First-principles data

gaseous GaMe(dmae), name: (2-dimethylaminoethoxo)(methyl)gallium by binary-encounter-Bethe (BEB) theory on Hartree-Fock orbitals with an ωB97M-V threshold (remark: not checked against measurements) -> ionization rate constant Kiz for Maxwellian electrons at Te = 2 eV 1e-15 m³/s, ionization rate constant Kiz for Maxwellian electrons at Te = 3 eV 5.2e-15 m³/s, ionization rate constant Kiz for Maxwellian electrons at Te = 5 eV 2.7e-14 m³/s, ionization rate constant Kiz for Maxwellian electrons at Te = 10 eV 1.3e-13 m³/s